{"compound": "CsF5Rb4", "space_group": "C2/m", "system": "(100) facet, 17.4-Å-thick slab", "method": "r2SCAN", "conduction band minimum below the vacuum level [eV]": 0.74}
{"compound": "In2MoO8Te", "space_group": "Cmmm", "system": "(010) facet, 6.9-Å-thick slab", "method": "r2SCAN", "γ_surf [J/m^2]": 0.32}
{"compound": "A15 SiW3", "space_group": "Pm-3n", "system": "point defect Ge_Si, with 25% germanium", "method": "AM05", "N(E) within ~0.4 eV of EF [states/eV per atom]": 0.426}
{"compound": "RuRhAl2", "space_group": "Fm-3m", "system": "(110) surface, 10.5 Å film", "method": "PBEsol", "calculated band gap Eg [eV]": 0.00}
{"compound": "Al2Ni2PtRu", "space_group": "P4mm", "method": "PET-OMat-S (machine-learned potential)", "softest optical mode frequency at q = 0 (negative if unstable) [cm-1]": 103.8}
{"compound": "Ag4BiSb3Sr2", "space_group": "C222", "method": "r2SCAN", "lattice constant a [Å]": 6.636, "unit-cell parameter b [Å]": 6.677, "lattice parameter c [Å]": 12.07}
{"compound": "SiTiZr", "space_group": "P4/nmm", "system": "(100) facet, 7.5-Å-thick slab", "method": "BEEF-vdW", "WF [eV]": 3.94}
{"compound": "HfTa2Te6", "space_group": "C2/m", "system": "two-dimensional structure, layer count 1", "method": "optPBE-vdW", "cleavage energy [J/m^2]": 0.36}